Relaxed structures from a DFT study of N on C's site next to N on C's site in C (Fd-3m)

They can include metastable forms, forms that only their symmetry keeps from distorting, and reference structures, such as a clean host or a free molecule. Many lattices were held, and may come from another functional. Learned potentials proposed many of the starting structures, and made any amorphous part.

A supercell with the defect (94 C and 2 N atoms), relaxed in r2SCAN:
96
Lattice="-7.1196 3.5598 3.5598 -7.1196 -5.3397 1.7799 0 1.7799 8.8994" pbc="T T T"
C -3.999 -2.231 1.335
C -2.189 -0.48 1.333
C -4.896 -3.121 2.217
C -3.106 -1.353 2.231
C -4.834 0.423 2.245
C -1.327 0.434 2.223
C -7.562 -4.007 3.109
C -5.782 -2.225 3.109
C -3.997 -0.474 3.142
C -7.562 -0.45 3.111
C -5.757 1.336 3.095
C -2.194 1.33 3.144
C -10.211 -3.177 4.027
C -6.68 -3.112 3.995
C -8.464 -1.345 4.002
C -4.892 -1.343 4.011
C -6.662 0.439 3.995
C -3.108 0.437 4.022
C -8.432 2.205 4.002
C -4.892 2.221 4.001
C -11.126 -2.251 4.875
C -7.565 -2.224 4.893
C -4.008 -2.217 4.888
C -9.343 -0.451 4.89
C -5.779 -0.442 4.894
C -2.22 -0.448 4.904
C -7.545 1.323 4.888
C -4 1.334 4.9
C -5.78 3.112 4.889
C -8.45 -3.114 5.798
C -13.793 -1.338 5.777
C -10.238 -1.346 5.773
C -6.682 -1.325 5.783
C -3.118 -1.335 5.79
C -8.452 0.44 5.782
C -1.338 0.448 5.79
C -4.894 0.451 5.792
C -6.671 2.223 5.783
C -3.119 2.228 5.79
C -7.573 -3.994 6.676
C -9.348 -2.223 6.676
C -5.794 -2.206 6.668
C -11.125 -0.451 6.667
C -7.568 -0.439 6.677
C -4.003 -0.438 6.682
C -9.337 1.325 6.676
C -5.781 1.346 6.685
C -2.226 1.339 6.682
C -7.57 3.114 6.661
C -6.706 4.01 7.535
C -6.711 -3.079 7.566
C -12.019 -1.334 7.559
C -8.474 -1.323 7.571
C -4.9 -1.329 7.564
C -10.24 0.443 7.565
C -6.676 0.452 7.569
C -3.115 0.455 7.577
C -8.454 2.225 7.565
C -4.894 2.251 7.583
C -12.911 -0.436 8.437
C -5.808 3.178 8.432
C -11.127 -2.22 8.458
C -7.587 -2.205 8.457
C -9.357 -0.439 8.464
C -5.784 -0.44 8.456
C -7.555 1.345 8.457
C -4.004 1.352 8.48
C -6.681 -1.331 9.343
C -4.893 0.448 9.348
C -12.022 0.474 9.317
C -8.458 0.45 9.348
C -6.661 2.25 9.348
C -8.467 -3.112 9.353
C -10.263 -1.336 9.364
C -3.09 2.199 9.403
C -5.785 -2.234 10.221
C -11.185 -0.423 10.214
C -7.561 -0.439 10.234
C -9.352 1.326 10.236
C -5.758 1.353 10.231
C -7.562 3.115 10.234
C -9.359 -2.223 10.258
N -3.811 2.928 10.415
N -12.208 -1.148 10.943
C -8.458 -1.335 11.125
C -10.262 0.427 11.128
C -6.668 0.454 11.122
C -8.458 2.22 11.124
C -6.66 4.003 11.1
C -9.358 -0.47 12.01
C -12.93 -0.419 11.955
C -11.126 1.332 12.01
C -9.338 3.111 12.015
C -7.552 4.892 12.005
C -12.015 0.428 12.879
C -10.235 2.22 12.902

A supercell with the defect (94 C and 2 N atoms), relaxed in HSE06:
96
Lattice="-7.1196 3.5598 3.5598 -7.1196 -5.3397 1.7799 0 1.7799 8.8994" pbc="T T T"
C -4 -2.231 1.335
C -2.189 -0.481 1.333
C -4.896 -3.121 2.217
C -3.105 -1.353 2.231
C -4.833 0.423 2.245
C -1.327 0.435 2.223
C -7.562 -4.007 3.109
C -5.782 -2.225 3.109
C -3.997 -0.474 3.142
C -7.562 -0.45 3.111
C -5.756 1.336 3.095
C -2.194 1.329 3.144
C -10.211 -3.178 4.027
C -6.68 -3.112 3.995
C -8.464 -1.345 4.002
C -4.892 -1.343 4.011
C -6.662 0.439 3.995
C -3.108 0.437 4.022
C -8.432 2.205 4.002
C -4.892 2.221 4.001
C -11.125 -2.251 4.875
C -7.565 -2.224 4.893
C -4.008 -2.217 4.888
C -9.344 -0.451 4.89
C -5.779 -0.442 4.894
C -2.22 -0.448 4.904
C -7.545 1.323 4.888
C -4 1.334 4.9
C -5.781 3.112 4.889
C -8.45 -3.113 5.798
C -13.793 -1.338 5.777
C -10.238 -1.346 5.773
C -6.682 -1.325 5.782
C -3.118 -1.335 5.79
C -8.451 0.44 5.782
C -1.337 0.448 5.79
C -4.894 0.451 5.792
C -6.671 2.223 5.783
C -3.119 2.228 5.79
C -7.572 -3.994 6.676
C -9.348 -2.223 6.676
C -5.794 -2.207 6.668
C -11.125 -0.451 6.667
C -7.568 -0.439 6.677
C -4.003 -0.438 6.682
C -9.338 1.325 6.676
C -5.781 1.346 6.686
C -2.226 1.339 6.681
C -7.57 3.113 6.661
C -6.706 4.011 7.535
C -6.711 -3.079 7.566
C -12.019 -1.334 7.559
C -8.474 -1.323 7.571
C -4.9 -1.329 7.564
C -10.24 0.443 7.565
C -6.676 0.451 7.569
C -3.115 0.455 7.577
C -8.454 2.224 7.566
C -4.894 2.252 7.584
C -12.912 -0.436 8.437
C -5.808 3.179 8.432
C -11.127 -2.22 8.458
C -7.587 -2.205 8.457
C -9.357 -0.439 8.464
C -5.784 -0.44 8.456
C -7.555 1.345 8.457
C -4.004 1.352 8.48
C -6.681 -1.331 9.343
C -8.457 0.45 9.348
C -4.893 0.448 9.348
C -12.023 0.474 9.317
C -6.66 2.25 9.348
C -8.467 -3.111 9.353
C -10.263 -1.336 9.364
C -3.089 2.199 9.404
C -5.785 -2.234 10.221
C -11.187 -0.423 10.214
C -7.561 -0.439 10.234
C -9.352 1.326 10.237
C -5.758 1.353 10.231
C -7.562 3.115 10.234
C -9.36 -2.223 10.259
N -3.81 2.926 10.417
N -12.21 -1.146 10.941
C -8.457 -1.335 11.125
C -10.262 0.427 11.127
C -6.667 0.454 11.122
C -8.458 2.22 11.124
C -6.66 4.003 11.1
C -9.359 -0.47 12.011
C -12.93 -0.419 11.954
C -11.127 1.332 12.01
C -9.339 3.111 12.015
C -7.553 4.892 12.005
C -12.015 0.428 12.878
C -10.235 2.22 12.902

A supercell with the defect (94 C and 2 N atoms), relaxed in PBEsol:
96
Lattice="-7.1196 3.5598 3.5598 -7.1196 -5.3397 1.7799 0 1.7799 8.8994" pbc="T T T"
C -3.999 -2.231 1.335
C -2.189 -0.481 1.333
C -4.897 -3.121 2.217
C -3.106 -1.353 2.231
C -4.834 0.424 2.244
C -1.328 0.435 2.223
C -7.562 -4.007 3.109
C -5.782 -2.225 3.109
C -3.996 -0.473 3.142
C -7.562 -0.45 3.111
C -5.757 1.336 3.095
C -2.194 1.329 3.144
C -10.212 -3.177 4.026
C -6.68 -3.112 3.995
C -8.464 -1.345 4.002
C -4.892 -1.343 4.011
C -6.662 0.439 3.995
C -3.108 0.437 4.021
C -8.432 2.205 4.001
C -4.892 2.221 4.001
C -11.125 -2.251 4.875
C -7.565 -2.224 4.893
C -4.007 -2.217 4.888
C -9.343 -0.451 4.89
C -5.779 -0.442 4.894
C -2.219 -0.448 4.904
C -7.545 1.323 4.888
C -4 1.334 4.9
C -5.781 3.112 4.889
C -8.449 -3.113 5.798
C -13.793 -1.338 5.777
C -10.238 -1.345 5.773
C -6.682 -1.325 5.782
C -3.118 -1.335 5.79
C -8.452 0.44 5.782
C -1.338 0.448 5.79
C -4.894 0.451 5.792
C -6.671 2.223 5.783
C -3.119 2.228 5.79
C -7.572 -3.994 6.676
C -9.348 -2.222 6.676
C -5.794 -2.207 6.668
C -11.125 -0.451 6.667
C -7.568 -0.44 6.677
C -4.003 -0.438 6.682
C -9.337 1.325 6.676
C -5.781 1.346 6.686
C -2.226 1.339 6.681
C -7.57 3.113 6.661
C -6.706 4.011 7.535
C -6.711 -3.079 7.566
C -12.019 -1.334 7.559
C -8.474 -1.323 7.571
C -4.9 -1.329 7.565
C -10.24 0.443 7.565
C -6.676 0.451 7.569
C -3.115 0.455 7.577
C -8.454 2.224 7.565
C -4.894 2.251 7.584
C -12.911 -0.437 8.438
C -5.807 3.177 8.433
C -11.127 -2.22 8.457
C -7.587 -2.205 8.458
C -9.357 -0.438 8.464
C -5.784 -0.44 8.456
C -7.555 1.345 8.457
C -4.004 1.352 8.479
C -6.681 -1.331 9.343
C -4.893 0.448 9.348
C -12.023 0.473 9.317
C -8.458 0.45 9.348
C -6.661 2.249 9.348
C -8.467 -3.112 9.354
C -10.262 -1.336 9.364
C -3.09 2.2 9.402
C -5.785 -2.234 10.221
C -11.185 -0.424 10.215
C -7.561 -0.439 10.234
C -9.352 1.326 10.237
C -5.758 1.353 10.231
C -7.562 3.115 10.234
C -9.359 -2.223 10.257
N -3.811 2.928 10.414
N -12.208 -1.148 10.944
C -8.457 -1.335 11.124
C -10.261 0.427 11.128
C -6.667 0.454 11.122
C -8.459 2.219 11.124
C -6.66 4.003 11.101
C -9.359 -0.469 12.011
C -12.929 -0.42 11.956
C -11.126 1.332 12.01
C -9.338 3.111 12.015
C -7.552 4.892 12.005
C -12.015 0.428 12.879
C -10.236 2.22 12.902

A supercell with the defect (94 C and 2 N atoms), relaxed in RPBE:
96
Lattice="-7.1196 3.5598 3.5598 -7.1196 -5.3397 1.7799 0 1.7799 8.8994" pbc="T T T"
C -4 -2.231 1.335
C -2.189 -0.481 1.333
C -4.897 -3.121 2.217
C -3.106 -1.353 2.231
C -4.836 0.423 2.245
C -1.328 0.435 2.223
C -7.562 -4.007 3.109
C -5.782 -2.225 3.109
C -3.997 -0.473 3.142
C -7.562 -0.45 3.111
C -5.758 1.336 3.095
C -2.194 1.329 3.144
C -10.211 -3.176 4.027
C -6.68 -3.112 3.995
C -8.464 -1.345 4.002
C -4.892 -1.343 4.011
C -6.662 0.439 3.995
C -3.108 0.437 4.021
C -8.432 2.205 4.001
C -4.892 2.221 4.001
C -11.125 -2.25 4.876
C -7.565 -2.224 4.893
C -4.007 -2.217 4.888
C -9.343 -0.451 4.89
C -5.779 -0.442 4.894
C -2.219 -0.448 4.904
C -7.545 1.323 4.888
C -4 1.334 4.9
C -5.781 3.112 4.889
C -8.449 -3.113 5.798
C -13.793 -1.338 5.778
C -10.238 -1.345 5.773
C -6.682 -1.325 5.782
C -3.118 -1.335 5.79
C -8.452 0.44 5.782
C -1.338 0.448 5.79
C -4.894 0.451 5.792
C -6.671 2.223 5.783
C -3.119 2.228 5.79
C -7.572 -3.994 6.676
C -9.348 -2.222 6.676
C -5.794 -2.207 6.668
C -11.125 -0.451 6.667
C -7.568 -0.44 6.677
C -4.003 -0.438 6.682
C -9.337 1.325 6.676
C -5.781 1.345 6.686
C -2.226 1.339 6.681
C -7.57 3.113 6.661
C -6.706 4.011 7.535
C -6.711 -3.079 7.566
C -12.019 -1.334 7.559
C -8.474 -1.323 7.571
C -4.9 -1.329 7.565
C -10.24 0.443 7.565
C -6.676 0.451 7.569
C -3.115 0.455 7.577
C -8.454 2.224 7.566
C -4.894 2.25 7.583
C -12.911 -0.437 8.437
C -5.808 3.176 8.432
C -11.127 -2.221 8.458
C -7.587 -2.205 8.458
C -9.357 -0.439 8.464
C -5.784 -0.44 8.456
C -7.556 1.345 8.457
C -4.004 1.352 8.479
C -6.681 -1.331 9.343
C -8.458 0.45 9.348
C -4.893 0.448 9.348
C -12.023 0.474 9.317
C -6.661 2.249 9.348
C -8.467 -3.111 9.353
C -10.262 -1.336 9.364
C -3.09 2.199 9.401
C -5.785 -2.234 10.222
C -11.184 -0.423 10.214
C -7.561 -0.439 10.234
C -9.352 1.326 10.237
C -5.759 1.353 10.231
C -7.562 3.115 10.234
C -9.359 -2.223 10.257
N -3.813 2.93 10.413
N -12.207 -1.15 10.945
C -8.457 -1.335 11.124
C -10.261 0.428 11.128
C -6.668 0.454 11.122
C -8.458 2.22 11.124
C -6.66 4.003 11.101
C -9.358 -0.469 12.011
C -12.93 -0.419 11.957
C -11.126 1.332 12.011
C -9.338 3.111 12.015
C -7.553 4.892 12.005
C -12.015 0.428 12.88
C -10.236 2.22 12.902
